First-principles data

formula, symmetry, system, method, remark, isotropic ²⁹Si hyperfine coupling a [MHz], axial ²⁹Si hyperfine coupling b (A∥ = a + 2b) [MHz]
4H-carborundum, "P63mc, #186", "interstitial molybdenum, 4H polytype, charge +3, spin 3/2, about C3v symmetry, nucleus: Si with 4 C at 1.76 to 2.06 Å and 1 Mo at 2.27 Å, 2.27 Å from the atom with the most spin, mean of 3 alike", DD-PBE0 on HSE06 geometries, the ground state is unsure; the isotropic part lacks core polarization, 11.1, 0.74